We ran r2SCAN+U on Sr4CoMn2O9 (space group P1) and found that its average on-site harmonic force constant for strontium is 120 N/m, its average on-site harmonic force constant for cobalt is 133 N/m, its average on-site harmonic force constant for manganese is 486 N/m and its average on-site harmonic force constant for oxygen is 178 N/m.
We ran r2SCAN meta-GGA on SrGaF5 (space group C2/c) and found that its average on-site harmonic force constant for strontium is 141 N/m, its average on-site harmonic force constant for gallium is 372 N/m and its average on-site harmonic force constant for fluorine is 121 N/m.
We ran r2SCAN meta-GGA on Ca2PtO4 (space group Pbam) and found that its average on-site harmonic force constant for calcium is 156 N/m, its average on-site harmonic force constant for platinum is 598 N/m and its average on-site harmonic force constant for oxygen is 196 N/m.
We ran r2SCAN meta-GGA on K2Na2CeO4 (space group C2/m) and found that its average on-site harmonic force constant for potassium is 49 N/m, its average on-site harmonic force constant for sodium is 79 N/m, its average on-site harmonic force constant for cerium is 279 N/m and its average on-site harmonic force constant for oxygen is 105 N/m.
We ran r2SCAN+rVV10 on Sr3AlSb3 (space group Cmce) and found that its average on-site harmonic force constant for strontium is 56 N/m, its average on-site harmonic force constant for aluminum is 122 N/m and its average on-site harmonic force constant for antimony is 85 N/m.
When half-Heusler FeZrTe is calculated with r2SCAN meta-GGA, the average on-site harmonic force constant for iron is 177 N/m, the average on-site harmonic force constant for zirconium is 197 N/m and the average on-site harmonic force constant for tellurium is 199 N/m.
When SrMn3(PO4)3 (space group Imma) is calculated with r2SCAN+U, the average on-site harmonic force constant for strontium is 84 N/m, the average on-site harmonic force constant for manganese is 203 N/m, the average on-site harmonic force constant for phosphorus is 972 N/m and the average on-site harmonic force constant for oxygen is 324 N/m.
When triberyllium diphosphide (space group P42/nmc) is calculated with r2SCAN meta-GGA, the average on-site harmonic force constant for beryllium is 108 N/m and the average on-site harmonic force constant for phosphorus is 187 N/m.
We ran r2SCAN+rVV10 on monoclinic europous iodide and found that its average on-site harmonic force constant for europium is 58 N/m and its average on-site harmonic force constant for iodine is 46 N/m.
When CrMoF6 (space group R-3) is calculated with r2SCAN+U, the average on-site harmonic force constant for chromium is 448 N/m, the average on-site harmonic force constant for molybdenum is 419 N/m and the average on-site harmonic force constant for fluorine is 148 N/m.
When CsXeF7 (space group P213) is calculated with r2SCAN meta-GGA, the average on-site harmonic force constant for cesium is 25 N/m, the average on-site harmonic force constant for xenon is 701 N/m and the average on-site harmonic force constant for fluorine is 109 N/m.
When chromium(III) nitride (space group Cmcm) is calculated with r2SCAN meta-GGA, the average on-site harmonic force constant for chromium is 285 N/m and the average on-site harmonic force constant for nitrogen is 262 N/m.